crystal; case; method; remark; log₁₀ of the net reaction rate per surface site (s⁻¹) at 150 °C, side reactions ignored; log₁₀ of the net reaction rate per surface site (s⁻¹) at 250 °C, side reactions ignored; log₁₀ of the net reaction rate per surface site (s⁻¹) at 350 °C, side reactions ignored
Cu(111) (clean surface); "reaction [C2H4S2]H* + HfCl4 → [C2H4S2]HfCl3* + HCl at a full inhibitor layer of 1,2-ethanedithiol (bound by ethanedithiol → C2H5S2* + ½ H2; 6.1 per nm²), less one molecule per cell,, 1.48 nm² surface unit cell, gas-phase pressure of 10 Pa"; transition-state theory on rev-vdW-DF2//r2SCAN+rVV10; "not checked against measurements; from a constrained structure, not a true saddle; the products lie above the transition state; the reference layer relaxed to a lower form; the separated products may be too high; with estimated vibrations"; -1.3; -0.6; -0.2
W(110) (clean surface); "reaction Si(OH)(OtBu)3 → Si(OtBu)3* + OH* (Si(OH)(OtBu)3 = tris(tert-butoxy)(hydroxy)silane) at a full inhibitor layer of aniline (bound by aniline → C6H6N* + ½ H2; 2.7 per nm²), 1.48 nm² surface unit cell, gas-phase pressure of 10 Pa"; transition-state theory on r2SCAN+rVV10; "not checked against measurements; from a constrained structure, not a true saddle; the product can fall back, so it assumes a further step that takes 1 s; with estimated vibrations"; -11.1; -10.6; -11.5
a-HfO2 with an OH site density of 6.7 sites/nm²; "reaction O-[C3H9Si]* + LaCp3 → O-La(C5H5)2* + [C3H9Si]C5H5 (LaCp3 = tris(cyclopentadienyl)lanthanum) at a full inhibitor layer of (dimethylamino)trimethylsilane (bound by SiMe3(NMe2) + H* → SiC3H9* + C2H7N; 2.5 per nm²), 1.19 nm² surface unit cell, gas-phase pressure of 10 Pa"; transition-state theory on r2SCAN+rVV10; "not checked against measurements; one patch of a glass that a learned potential made; with estimated vibrations"; -27.4; -22.5; -19.3
bare TiN(100); "reaction [C6H6N]* + Ru(acac)2(CO)2 → [C6H6N]Ru(acac)2(CO)* + CO (Ru(acac)2(CO)2 = bis(acetylacetonato)dicarbonylruthenium) at a full inhibitor layer of aniline (bound by aniline → C6H6N* + ½ H2; 4.5 per nm²), less one molecule per cell,, 1.78 nm² cell, gas at 10 Pa"; transition-state theory on optB88-vdW//r2SCAN+rVV10; "not checked against measurements; with estimated vibrations"; -23.7; -20.2; -17.8
a-SiO2 with an OH site density of 4.1 sites/nm²; "reaction Ru(tmm)(CO)3 → Ru(tmm)(CO)2* + CO (Ru(tmm)(CO)3 = tricarbonyl(trimethylenemethane)ruthenium) at a full inhibitor layer of (dimethylamino)dimethyl(3,3,3-trifluoropropyl)silane (bound by SiMe2(C2H4CF3)(NMe2) + H* → SiC5H10F3* + C2H7N; 2.1 per nm²), less one molecule per cell,, 1.45 nm² surface unit cell, gas-phase pressure of 10 Pa"; transition-state theory on optB88-vdW//r2SCAN+rVV10; "not checked against measurements; one patch of a glass that a learned potential made; the slab has a lower form; with estimated vibrations"; -12.2; -10.2; -8.8